Computed values

Crystal & Symmetry & System & Theory & Remark & Formation energy E_f [eV] \\
\hline
ordered InP₀.₅As₀.₅ & #156 & neutral missing indium atom (v_{In}), 36-atom cell, from the pure elements & TM & doubtful: it includes the strain energy of another functional's geometry & 1.64 \\
Sr₂TiTaO₆ & #225 & neutral strontium-on-titanium antisite (Sr_{Ti}), 40-atom cell, from the pure elements & DFT (r2SCAN) & doubtful & 5.01 \\